First-principles data

We ran HSE06 ΔSCF on r2SCAN geometries on the H_i–V_Hf center in HZO (HfZrO4) in No. 7 (polar orthorhombic phase, Hf and Zr in alternate (001) planes, charge -3, atom: Zr with 7 O at 1.94 to 2.28 Å, 3.4 Å from the defect) (remark: such values missed their lab check, which had only other elements) and found that its ΔBE(Zr 3d) vs. defect-free bulk is -0.75 eV.
When F on O's site in monoclinic ZrO2 in P21/c (charge +1, on the O site with 3 Zr at 2.05 to 2.16 Å, atom: Zr with 6 O at 2.05 to 2.24 Å and 1 F at 2.20 Å, 2.2 Å from the defect) is calculated with PBEsol ΔSCF on r2SCAN geometries (remark: such values missed their lab check, which had only other elements), the ΔBE(Zr 3d) vs. defect-free bulk is 0.46 eV.
We ran HSE06 ΔSCF on a Zr atom (bonded to 6 O at 2.00 to 2.73 Å; 1.8 Å from the defect's centre; 1.3 Å into the orthorhombic Hf0.5Zr0.5O2 from the interface) at an O vacancy (charge 0; 0.4 Å into the orthorhombic Hf0.5Zr0.5O2 from the interface) in a stack of orthorhombic Hf0.5Zr0.5O2(100) on amorphous SiO2 (remark: atoms' shifts narrowly missed their lab check; one small model of the interface; the alloy is an ordered stand-in) and found that its Zr 3d BE shift vs. the same atom without the defect is -1.27 eV.
We ran PBEsol ΔSCF on r2SCAN geometries on a Zr atom (bonded to 6 O at 1.95 to 2.18 Å; 3.1 Å into the monoclinic ZrO2(010) from the electrode's outer plane) in a stack of monoclinic ZrO2(010) between TiN(001) electrodes with 5.5 more O per nm² (remark: atoms' shifts narrowly missed their lab check; one small model of the interface; the shift's zero is unsure by a few tenths of an eV) and found that its zirconium 3d binding energy minus its average over the monoclinic ZrO2(010) region 3 to 5.5 Å away from the metal is -0.35 eV, its initial-state term of the Zr 3d XPS chemical shift, measured from the mean peak position in monoclinic ZrO2(010) at a distance of 3 to 5.5 Å from the metal is -0.35 eV and its ΔBE_final-state(Zr 3d) (reference: mean line in m-ZrO2(010), 3–5.5 Å from the metal) is 0.00 eV.
When the Zr_Si–F_O center in quartz (silica) in No. 154 (charge +1, atom: Zr with 6 O at 1.90 to 2.83 Å, part of the defect) is calculated with PBEsol ΔSCF on r2SCAN geometries (remark: such values missed their lab check, which had only other elements), the Zr 3d core-level binding energy shift relative to substitutional Zr on the Si site in charge state 0 is 1.51 eV.
When a Zr atom (bonded to 7 O at 2.00 to 2.61 Å; 5.8 Å into the amorphous ZrO2 from the interface) in a stack of amorphous ZrO2 on an amorphous SiO2 substrate is calculated with r2SCAN ΔSCF on HSE06 geometries (remark: atoms' shifts narrowly missed their lab check; one small model of the interface), the zirconium 3d binding energy minus its average over the interior of the amorphous ZrO2 layer is 0.25 eV.
When a Zr atom (bonded to 4 O at 2.18 to 2.74 Å, 1 N at 2.19 Å and 1 Al at 3.12 Å; bonded to the added Al; 2.5 Å into the orthorhombic Hf0.5Zr0.5O2 from the electrode's outer plane that the polarization points towards) at Al on Ti's site (in the electrode's outer plane that the polarization points towards) in a stack of TiN(111)/orthorhombic Hf0.5Zr0.5O2/TiN(111) stack is calculated with LAK ΔSCF on r2SCAN geometries (remark: atoms' shifts narrowly missed their lab check; one small model of the interface; includes a wider rearrangement of the stack; atoms move off their sites; the stack's own moments are left out; without the defect, a final state screened by an electron from the metal, up to 1 eV under the poorly screened one; a final state screened by an electron from the metal, up to 1 eV under the poorly screened one), the Zr 3d BE shift vs. the same atom without the defect is -0.29 eV.
When a Zr atom (bonded to 7 O at 2.08 to 2.40 Å; 6.0 Å into the amorphous ZrO2 from the interface) in a stack of amorphous ZrO2 on an amorphous Al2O3 substrate is calculated with HSE06 ΔSCF (remark: atoms' shifts narrowly missed their lab check; one small model of the interface), the zirconium 3d binding energy minus its average over the interior of the amorphous ZrO2 layer is -0.08 eV.
When a Zr atom (bonded to 6 O at 2.04 to 2.45 Å and 1 Pt at 2.81 Å; 2.8 Å into the amorphous ZrO2 from the electrode's outer plane) in a stack of amorphous ZrO2 between Pt(111) electrodes is calculated with LAK ΔSCF on r2SCAN geometries (remark: atoms' shifts narrowly missed their lab check; one small model of the interface; the shift's zero is unsure by a few tenths of an eV), the Zr 3d CLS vs. mean BE in a-ZrO2 at 3–5.5 Å from the metal is -0.06 eV.
We ran r2SCAN ΔSCF on HSE06 geometries on a Zr atom (bonded to 8 O at 2.09 to 2.48 Å; 2.2 Å into the amorphous ZrO2 from the SiO2/ZrO2 interface nearest the channel's upper face) in a stack of ZrO2/SiO2/Si(001) (remark: atoms' shifts narrowly missed their lab check; one small model of the interface; a final state kept from drawing electrons into an empty level) and found that its zirconium 3d binding energy minus its average over the interior of the amorphous ZrO2 layer is 0.33 eV.